When a two-dimensional crystal of ordered W<sub>0.5</sub>Mo<sub>0.5</sub>S<sub>2</sub> (strained -0.75% along both in-plane axes) is calculated with GLLB-SC (remark: doubtful), the mean electron effective mass is 0.47 electron masses.
When ordered Na<sub>0.6</sub>Li<sub>0.4</sub>F [#166] (ε_[0001] = +3%, uniaxial) is calculated with DFT (PBE), the mean electron effective mass is 0.67 electron masses.
We ran DFT (PBEsol) on ordered Sc<sub>0.5</sub>In<sub>0.5</sub>N [#12] (-1% isotropic strain within the (001) plane) and found that its mean electron effective mass is 0.42 electron masses.
When Ga1 S1 Te1 Tl1 [#6] is calculated with PBE+D4, the mean electron effective mass is 0.22 electron masses.
When ordered AlP<sub>0.2</sub>As<sub>0.8</sub> [#160] is calculated with DFT (PBE), the mean electron effective mass is 0.32 electron masses.
We ran DFT (PBEsol) on O5 Pb1 W1 [#6] and found that its mean electron effective mass is 0.43 electron masses.
When ordered Mg<sub>0.5</sub>Cd<sub>0.5</sub>SnO<sub>3</sub> [#31] (-0.75% isotropic strain within the (001) plane) is calculated with DFT (PBEsol), the mean electron effective mass is 0.21 electron masses.
When O4 Si1 Ti1 [#5] is calculated with revPBE (remark: doubtful), the mean electron effective mass is 6.89 electron masses.
When MoCrO6 [Pm] is calculated with DFT (PBE) (remark: doubtful), the mean electron effective mass is 3.31 electron masses.
When a sheet of ZrTiSeS3O2 (+4% biaxial strain in its plane) is calculated with DFT (PBEsol) (remark: doubtful), the mean electron effective mass is 0.65 electron masses.
When rutile TiO<sub>2</sub> (shear strain of +0.75% between the [100] and [001] directions) is calculated with GFN1-xTB (tight binding), the mean electron effective mass is 1.15 electron masses. In the lab, unstrained TiO2 (anatase, I41/amd) shows an electron mass of 1 m_e (smallest effective mass, slightly oxygen-deficient).
When Ga1 O6 Sc3 [#146] (+1% isotropic strain within the (0001) plane) is calculated with rev-vdW-DF2, the mean electron effective mass is 1.90 electron masses.